Simulation summary

Task: estimate the LAK on r2SCAN geometries result for an O atom (bonded to 2 In, 1 Ga and 1 Zn; 3.45 Å from the defect) at an O vacancy (charge +2; the missing O was bonded to 2 In and 1 Zn; nearest metals In at 2.0 Å, In at 2.1 Å, Zn at 2.8 Å, Zn at 3.5 Å and Ga at 3.6 Å) in amorphous InGaZnO4 (remark: such values missed their lab check; a learned potential made the glass; includes a lasting rearrangement of the glass).
Answer: quadrupole coupling C_Q of ¹⁷O 2.84 MHz